First-principles data

crystal & symmetry & case & theory & result \\
\hline
Sr2Ag2Al (100) & Immm, orthorhombic & - & r²SCAN & surface energy γ 0.6 J/m² \\
InGaO2 & R-3m & - & r2SCAN+rVV10 & bulk modulus B 160 GPa \\
Pd6Au5As & Immm, orthorhombic & - & r²SCAN & ρ 14.55 g/cm³; formation energy ΔE_cp relative to the most competing phases 3 meV atom⁻¹; energy of cohesion 3.91 eV atom⁻¹; N(E_F) 0.28 per eV per atom \\
CuGa3P2Se2 & P-4m2, tetragonal & - & r²SCAN & heat of formation -0.5 eV atom⁻¹ \\
Mg15ZnSn16As16P16 & C2, monoclinic & - & HSEsol & heat of formation -0.4 eV atom⁻¹ \\
KTP-type AgTiO(PO4) & - & (100) surface plane & r²SCAN & ionization energy 7.6 eV \\
CuGa3As2Se2 & P-4m2, tetragonal & - & r²SCAN & magnetic moment 0.0 μB per atom \\
ScIn2Se4 & R-3m, rhombohedral & - & r²SCAN & magnetic moment 0.0 μB per atom \\
Ra12CaAu7 (3-1-21) & R-3, rhombohedral & - & r²SCAN & surface energy γ 0.3 J/m² \\
Fe2MoAl & Fm-3m, cubic & - & r²SCAN & largest atom-resolved magnetic moment 2.23 μ_B; magnetic polarization J 0.00 T; Fermi-level spin polarization magnitude 0.00 %; magnetic energy difference ΔE = E_other − E_FM (lowest-energy other order) -260 meV per magnetic atom \\
Ca2Zn5Si & Amm2, orthorhombic & - & r²SCAN & magnetic moment 0.0 μB per atom \\
NbNiP & Pnma, orthorhombic & - & r²SCAN & rigidity modulus 105 GPa; Young's modulus of elasticity 274 GPa \\